Simulation summary

DFT (PBEsol) run on ordered LaIr₂In₀.₅Ga₁.₅ (P4̄m2) finished: density of states within about 0.4 eV of the Fermi level = 0.487 states/eV per atom
DFT (PBEsol) run on MoTiC (R3m), neutral vacant carbon site (VC) (site 2 of 2), periodic cell with 24 atoms finished: density of states within about 0.4 eV of the Fermi level = 0.752 states/eV per atom
DFT (PBEsol) run on Al₃Pt₂Ir (Fmmm), aluminum-site zinc (ZnAl) (next to 4 Al, 2 Ir and 6 Pt), 1 of 12 replaced finished: density of states within about 0.4 eV of the Fermi level = 0.234 states/eV per atom
HSEsol run on Ti3Nb3Ge4 (C2), Al substituting for Ge (site 1 of 3), 1 in 12 finished: density of states within about 0.4 eV of the Fermi level = 0.309 states/eV per atom
BEEF-vdW run on Al₅Ni₃Ru₃Ta (P4mm), ruthenium-site manganese (MnRu) (next to 8 Al, 1 Ni and 5 Ru), 1 of 12 replaced finished: density of states within about 0.4 eV of the Fermi level = 0.549 states/eV per atom, spin polarisation near the Fermi level = -5.40 %, net spin moment of the cell = 2.62 μB, largest spin moment on one atom = 2.478 μB
TM run on Ga₃NiLa (I4mm), gallium-site tin (SnGa) (6-fold site), 1 of 15 replaced finished: density of states within about 0.4 eV of the Fermi level = 0.464 states/eV per atom
N12 run on Co₅RhTi₂ (I4/mmm), neutral vacant rhodium site (VRh), periodic cell with 32 atoms finished: density of states within about 0.4 eV of the Fermi level = 1.356 states/eV per atom, spin polarisation near the Fermi level = -28.83 %, net spin moment of the cell = 12.72 μB, largest spin moment on one atom = 0.830 μB
rev-vdW-DF2 run on In₉Mg₂Sr₃ (C2/m) finished: density of states within about 0.4 eV of the Fermi level = 0.396 states/eV per atom
hybrid DFT (HSE06) run on Pd₇MgSb₂As₂ (C2/m), arsenic-site lead (PbAs), 1 of 8 replaced finished: density of states within about 0.4 eV of the Fermi level = 0.361 states/eV per atom
TASK run on Au₁₃Pt₂ (P1̄) finished: density of states within about 0.4 eV of the Fermi level = 0.272 states/eV per atom
DFT (PBEsol) run on MgYAlGe2 (P3m1), Cu substituting for Ge (next to 1 Al, 3 Mg and 3 Y), 1 in 12 finished: density of states within about 0.4 eV of the Fermi level = 0.280 states/eV per atom
DFT (r2SCAN) run on GaAl₅AuLa (P4mm) finished: density of states within about 0.4 eV of the Fermi level = 0.253 states/eV per atom, energy of mixing from LaAuGa6 and LaAuAl6 in the P4/mmm structure = -57.54 meV/atom